DFT results

We ran r2SCAN meta-GGA on a neutral Ga vacancy defect in GaMg2 (P-62c) (site 2b at 0 0 0.25, Ga-rich) and found that its formation energy E_f is 0.88 eV.

When a neutral O vacancy in Bi2O3 (P-421c) (site 4d at 0 0.5 0.4, O-rich) is calculated with r2SCAN meta-GGA, the formation energy E_f is 3.15 eV.

When a neutral O vacancy defect in anti-ThCr2Si2-type BiLa2O2 (O-rich) is calculated with r2SCAN meta-GGA, the formation energy E_f is 5.80 eV.

When a neutral In vacancy defect in ordered In0.875Al0.125Sb (F-43m) (site 4a at 0 0 0, In-rich) is calculated with r2SCAN+rVV10, the formation energy E_f is 2.37 eV.

When a neutral Pt vacancy defect in skutterudite Pt4SrGe12 (Pt-rich) is calculated with r2SCAN meta-GGA (remark: ends as Ge on Pt's site beside a vacancy of Ge), the formation energy E_f is 2.44 eV.

When a neutral Ca vacancy defect in CaSi2B2O8 (Pnma) (Ca-rich) is calculated with r2SCAN meta-GGA, the formation energy E_f is 11.83 eV.

When a neutral Te vacancy in Ge4Te3Se (R3m) (Te-rich) is calculated with r2SCAN+rVV10, the formation energy E_f is 1.81 eV.

When a neutral Al vacancy defect in Al3Hf5N (P63/mcm) (Al-rich) is calculated with r2SCAN meta-GGA, the formation energy E_f is 2.83 eV.

When a neutral La vacancy defect in WFeLaNaO6 (P21) (La-rich) is calculated with r2SCAN+U, the formation energy E_f is 7.74 eV.

When a neutral Sr vacancy defect in Ga3PdSr (Cmcm) (Sr-rich) is calculated with r2SCAN meta-GGA, the formation energy E_f is 3.55 eV.

When a neutral Mo vacancy defect in wolframite-type MoNiO4 (P2/c) (Mo-rich) is calculated with r2SCAN+U, the formation energy E_f is 11.53 eV.

When a neutral Mo vacancy defect in scheelite-type MoBaO4 (I41/a) (Mo-rich) is calculated with r2SCAN meta-GGA, the formation energy E_f is 12.41 eV.